First-principles data

When ordered InP₀.₅As₀.₂₅Sb₀.₂₅ in Cm is calculated with DFT-r2SCAN, the V/N is 29 Å³/atom.

We ran DFT (LDA) on CsPbF3 in Pm-3m (on the lattice of CsCaF3) and found that its electron band mass is 0.31 m₀.